Calculated properties

Q: What does RPBE//r²SCAN+rVV10 give for the removal of one surface atom as GeCl(g) on Si$_{0.5}$Ge$_{0.5}$(100)-(2×1) with one H per dimer atom, after Cl substitution of 4.9 H per nm² (1.23 nm² slab cell) (remark: not checked against measurements; an upper bound; one random arrangement of the alloy)?
A: The removal energy at the easiest site found, with any ligands taken from the surface is 3.77 eV.

Q: What does RPBE//r²SCAN+rVV10 give for the removal of one surface atom as SiBr(g) on Si(110), H-capped at every top Si atom, with Br in place of 9.6 H per nm² (1.25 nm² slab cell) (remark: not checked against measurements; a rebuilt layer, which a real surface needn't reach; an upper bound)?
A: The removal energy at the easiest site found, with any ligands taken from the surface is 3.92 eV.

Task: estimate the RPBE//r²SCAN+rVV10 result for the removal of one surface atom as GaF3(g) on rearranged configuration of a-InGaZnO$_{4}$ with surface OH after HF adsorption at 5.2 molecules/nm² (1.16 nm² slab cell) (remark: not checked against measurements; a rebuilt layer, which a real surface needn't reach; an upper bound; one patch of a glass that a learned potential made).
Answer: removal energy at the easiest site found, with any ligands taken from the surface 2.56 eV

Task: estimate the HSE06//r²SCAN+rVV10 result for the removal of one surface atom as H2O(g) on HF-dosed m-HfO$_{2}$($\bar{1}$11), initially clean, at an uptake of 1.5 HF nm⁻² (1.31 nm² slab cell) (remark: not checked against measurements; an upper bound).
Answer: removal energy at the easiest site found, with any ligands taken from the surface 2.12 eV

Task: estimate the r²SCAN+rVV10 result for the removal of one surface atom as TiF4(g) on F-covered TiN(100) at a coverage of 8.4 F atoms/nm², starting from the clean surface (0.71 nm² slab cell) (remark: not checked against measurements; an upper bound).
Answer: removal energy at the easiest site found, with any ligands taken from the surface 3.74 eV

Task: estimate the RPBE//r²SCAN+rVV10 result for the removal of one surface atom as SiF4(g) on F-containing amorphous SiO$_{2}$ (restructured, HF uptake of 4.1 molecules nm⁻²) (1.45 nm² slab cell) (remark: not checked against measurements; a rebuilt layer, which a real surface needn't reach; an upper bound; one patch of a glass that a learned potential made).
Answer: removal energy at the easiest site found, with any ligands taken from the surface 0.28 eV

Q: What does r²SCAN+rVV10 give for the removal of one surface atom as CuCl(g) on Cl-covered Cu(110) at a coverage of 11.2 Cl atoms/nm², starting from the clean surface (0.72 nm² slab cell) (remark: not checked against measurements; a rebuilt layer, which a real surface needn't reach; an upper bound)?
A: The removal energy at the easiest site found, with any ligands taken from the surface is 2.92 eV.

Q: What does RPBE//r²SCAN+rVV10 give for the removal of one surface atom as InF3(g) on fluorinated bixbyite In$_{2}$O$_{3}$ (111) surface, 3.4 bridging fluorine atoms per nm², after replacing 0.6 O per nm² by 2 F each (1.78 nm² slab cell) (remark: not checked against measurements; an upper bound)?
A: The removal energy at the easiest site found, with any ligands taken from the surface is 4.85 eV.

Q: What does r²SCAN+rVV10 give for the removal of one surface atom as GeHBr(g) on germanium (100) surface, initially bare with p(2×2) buckled dimers, after adsorption of 4.7 × 10¹⁴ HBr molecules/cm² (1.28 nm² slab cell) (remark: not checked against measurements; a rebuilt layer, which a real surface needn't reach; an upper bound)?
A: The removal energy at the easiest site found, with any ligands taken from the surface is 3.26 eV.

Q: What does r²SCAN+rVV10 give for the removal of one surface atom as H2O(g) on reconstruction of the clean β-phase Ga$_{2}$O$_{3}$ (010) face, after HBr adsorption (5.1 molecules nm⁻²) (1.37 nm² slab cell) (remark: not checked against measurements; a rebuilt layer, which a real surface needn't reach; an upper bound)?
A: The removal energy at the easiest site found, with any ligands taken from the surface is 2.44 eV.

Task: estimate the RPBE//r²SCAN+rVV10 result for the removal of one surface atom as Ir(g) on N-covered Ir(111) at a coverage of 3.9 N atoms/nm², starting from the clean surface (0.76 nm² slab cell) (remark: not checked against measurements; an upper bound).
Answer: removal energy at the easiest site found, with any ligands taken from the surface 7.39 eV

Q: What does rev-vdW-DF2//r²SCAN+rVV10 give for the removal of one surface atom as AlCl3(g) on surface obtained from clean α-Al$_{2}$O$_{3}$(0001) by exchanging 5.1 O/nm² for 2 Cl apiece (1.37 nm² slab cell) (remark: not checked against measurements; a rebuilt layer, which a real surface needn't reach; an upper bound)?
A: The removal energy at the easiest site found, with any ligands taken from the surface is 1.20 eV.

Q: What does r²SCAN+rVV10 give for the removal of one surface atom as PtBr2(g) on Br-covered Pt(111) at a coverage of 5.0 Br atoms/nm², starting from the clean surface (0.80 nm² slab cell) (remark: not checked against measurements; an upper bound)?
A: The removal energy at the easiest site found, with any ligands taken from the surface is 5.34 eV.

Q: What does rev-vdW-DF2//r²SCAN+rVV10 give for the removal of one surface atom as Al(g) on H-covered Al(100) at a coverage of 3.1 H atoms/nm², starting from the clean surface (1.27 nm² slab cell) (remark: not checked against measurements; an upper bound)?
A: The removal energy at the easiest site found, with any ligands taken from the surface is 3.88 eV.

Task: estimate the RPBE//r²SCAN+rVV10 result for the removal of one surface atom as Ni(g) on N-covered Ni(100) at a coverage of 8.3 N atoms/nm², starting from the clean surface (0.96 nm² slab cell) (remark: not checked against measurements; an upper bound; its electronic state is in doubt).
Answer: removal energy at the easiest site found, with any ligands taken from the surface 4.81 eV

Task: estimate the rev-vdW-DF2//r²SCAN+rVV10 result for the removal of one surface atom as SiF4(g) on 4H-SiC(0001), with one H on each top Si atom, after replacing 6.1 H per nm² by F (0.98 nm² slab cell) (remark: not checked against measurements; an upper bound; on the hexagonally stacked one of this polytype's two terraces).
Answer: removal energy at the easiest site found, with any ligands taken from the surface 8.97 eV

Q: What does r²SCAN+rVV10 give for the removal of one surface atom as RuF4(g) on F-covered Ru(0001) at a coverage of 11.9 F atoms/nm², starting from the clean surface (0.76 nm² slab cell) (remark: not checked against measurements; an upper bound)?
A: The removal energy at the easiest site found, with any ligands taken from the surface is 5.30 eV.

Q: What does HSE06//r²SCAN+rVV10 give for the removal of one surface atom as GaCl3(g) on slab of GaN(0001) passivated with OH on ¾ of its uppermost Ga atoms and H$_{2}$O on the remaining ¼, after one-for-one replacement of OH by Cl to a coverage of 8.6 Cl/nm² (1.05 nm² slab cell) (remark: not checked against measurements; a rebuilt layer, which a real surface needn't reach; an upper bound; the polar slab has an unscreened field; the starting surface has a lower form)?
A: The removal energy at the easiest site found, with any ligands taken from the surface is 2.19 eV.

Task: estimate the HSE06//r²SCAN+rVV10 result for the removal of one surface atom as YCl3(g) on originally adsorbate-free bixbyite Y$_{2}$O$_{3}$(111) following oxygen-to-chlorine exchange (4.6 O removed per nm², 2 Cl added per O removed) (1.94 nm² slab cell) (remark: not checked against measurements; a rebuilt layer, which a real surface needn't reach; an upper bound).
Answer: removal energy at the easiest site found, with any ligands taken from the surface 3.03 eV

Q: What does RPBE//r²SCAN+rVV10 give for the removal of one surface atom as PdCl2(g) on Cl-covered Pd(110) at a coverage of 14.0 Cl atoms/nm², starting from the clean surface (0.86 nm² slab cell) (remark: not checked against measurements; a rebuilt layer, which a real surface needn't reach; an upper bound; its electronic state is in doubt; r2SCAN+rVV10's magnetism here may be an artefact)?
A: The removal energy at the easiest site found, with any ligands taken from the surface is 2.24 eV.

Task: estimate the RPBE//r²SCAN+rVV10 result for the removal of one surface atom as TiCl4(g) on initially clean anatase TiO$_{2}$(101) after substitution of 5.2 O atoms per nm², each by 2 Cl (1.16 nm² slab cell) (remark: not checked against measurements; an upper bound).
Answer: removal energy at the easiest site found, with any ligands taken from the surface -1.62 eV

Q: What does r²SCAN+rVV10 give for the removal of one surface atom as MgF2(g) on surface formed by adsorbing HF on bare MgO(100) at an areal density of 11.4 nm⁻² (1.41 nm² slab cell) (remark: not checked against measurements; a rebuilt layer, which a real surface needn't reach; an upper bound)?
A: The removal energy at the easiest site found, with any ligands taken from the surface is 5.67 eV.